Simulation summary

MgMoN2 (magnesium molybdenum nitride) (P63/mmc) (-4.5% biaxial strain in the (10-10) plane) was studied in LDA, where its calculated min. direct gap equals 1.211 eV. intermetallic Rh4AgLi (Pmmm) (+1.2% shear strain between [010] and [001]) was studied in r2SCAN (remark: without LO-TO splitting), where its maximum zone-center phonon frequency (no LO-TO splitting) equals 525 cm^-1. Within PET-OMAD-S (machine-learned potential), AgCu2AsTe4 (I-42m) (+1.6% biaxial strain in the (001) plane, other dimensions held) is found to have a lowest optical phonon frequency at Γ (imaginary shown as negative) of 36.54 cm^-1. Within TASK, Sr2HfSnO6 (strontium hafnium tin oxide) (C2/m) (on the lattice of Sr2TiSnO6) is found to have a calculated min. direct gap of 6.348 eV. Ba5Bi2OTe (P4/mmm) was studied in MACE-MPA-0 (machine-learned potential), where its lowest optical phonon frequency at Γ (imaginary shown as negative) equals 29.37 cm^-1. Ti2AuC (P63/mmc) was studied in PBEsol, where its formation energy equals -0.7 eV atom⁻¹. La6LuScO2 (lanthanum lutetium scandium oxide) (Fm-3m) (+0.5% biaxial strain in the (001) plane) was studied in HISS+SOC, where its N(E) within ~0.2 eV of EF equals 0.656 states/eV per atom, its E(ε) − E(0) equals 0.390 meV/atom and its mean in-plane stress σ∥ (positive = tensile) equals 0.457 GPa. Mg6SSe2Te3 (Pm) (-1.2% biaxial strain in the (100) plane) was studied in r2SCAN, where its lowest optical phonon frequency at Γ (imaginary shown as negative) equals 39.81 cm^-1, its mean clamped-ion dielectric constant equals 4.636 and its orientationally averaged refractive index in the long-wavelength limit equals 2.153. CsLaSe2O8 (P-3m1) was studied in PBEsol (remark: doubtful: two programs disagree under PBEsol), where its isotropic Poisson ratio (VRH) equals 0.297, its polycrystalline transverse sound velocity equals 1.524 km s⁻¹ and its Debye temperature from elastic constants equals 182.1 K. Within SCAN+rVV10, Mg2TiO4 (magnesium titanium oxide) (Pbam) is found to have a mean atomic volume of 10 Å³/atom. Within PBEsol, TiMnPb (P63/mmc) (remark: doubtful; without LO-TO splitting) is found to have a maximum zone-center phonon frequency (no LO-TO splitting) of 254 cm^-1. Ba2ZrHfO6 (barium zirconium hafnium oxide) (P4/mmm) was studied in AM05, where its mean atomic volume equals 14 Å³/atom.